Simulation summary

We ran RPBE on rescaled rev-vdW-DF2 geometries on substitutional Al at a site 1.2 Å below the Cu(110) surface (remark: the same calculation in rev-vdW-DF2 missed its lab check on pure metals) and found that its formation energy of substitutional Al on the Cu site (referenced to the elemental solids) is -0.70 eV and its E_segr from a like site at 3.7 Å depth to this site (negative if exothermic) is -0.04 eV.
We ran r2SCAN+rVV10 on rescaled rev-vdW-DF2 geometries on one O dopant at a first-layer Ru lattice site of the Ru(0001) slab (optimized geometry has O off its nominal site) (remark: the same calculation in rev-vdW-DF2 missed its lab check on pure metals) and found that its reaction energy for substituting O for Ru, consuming H₂O(g) and releasing H₂(g) and Ru(s) is 1.02 eV and its E_segr from a like site at 4.2 Å depth to this site (negative if exothermic) is -2.83 eV.
When the Al-terminated (001) surface of θ-CuAl₂ with one first-layer Al atom replaced by Sn is calculated with rev-vdW-DF2 (remark: this method missed its lab check on pure metals), the Sn-for-Al substitution energy vs. α-Sn(s) and Al(s) is -0.20 eV and the E_segr from a like site at 4.7 Å depth to this site (negative if exothermic) is -0.91 eV.
When Si-terminated tetragonal WSi₂(112) with In substituted for one first-layer Si atom is calculated with BEEF-vdW on rescaled rev-vdW-DF2 geometries (remark: the same calculation in rev-vdW-DF2 missed its lab check on pure metals), the reaction energy of In-for-Si substitution by InH₃ gas, with 3/2 H₂(g) and solid Si as by-products is -2.20 eV and the E_segr from a like site at 4.4 Å depth to this site (negative if exothermic) is -2.78 eV.
We ran BEEF-vdW on rescaled rev-vdW-DF2 geometries on substitutional Sb at a site 2.2 Å below the Rh(111) surface (remark: the same calculation in rev-vdW-DF2 missed its lab check on pure metals) and found that its reaction energy of Sb-for-Rh substitution by SbH₃ gas, with 3/2 H₂(g) and solid Rh as by-products is -1.99 eV and its E_segr from a like site at 4.3 Å depth to this site (negative if exothermic) is -0.22 eV.
We ran r2SCAN+rVV10 on rescaled rev-vdW-DF2 geometries on substitutional I at the Mo site 3.1 Å below the Si-terminated (112) surface of tetragonal MoSi₂ (remark: the same calculation in rev-vdW-DF2 missed its lab check on pure metals; metastable, as a structure with a displaced host atom lies over 1 eV lower) and found that its reaction energy for substituting I for Mo, consuming HI(g) and yielding ½ H₂(g) and Mo(s) is 7.49 eV.
When Ga in place of one Si atom 2.5 Å below the Ni/Si-terminated NiSi(111) surface (axes b < a < c) is calculated with RPBE on rescaled rev-vdW-DF2 geometries (remark: the same calculation in rev-vdW-DF2 missed its lab check on pure metals), the reaction energy of Ga-for-Si substitution by GaH₃ gas, with 3/2 H₂(g) and solid Si as by-products is -0.81 eV and the E_segr from a like site at 4.9 Å depth to this site (negative if exothermic) is 0.09 eV.
We ran rev-vdW-DF2 on a substitutional W atom in the topmost atomic layer of the stepped Mo(321) surface (remark: this method missed its lab check on pure metals) and found that its formation energy of substitutional W on the Mo site (referenced to the elemental solids) is 0.31 eV and its E_segr from a like site at 4.0 Å depth to this site (negative if exothermic) is 0.31 eV.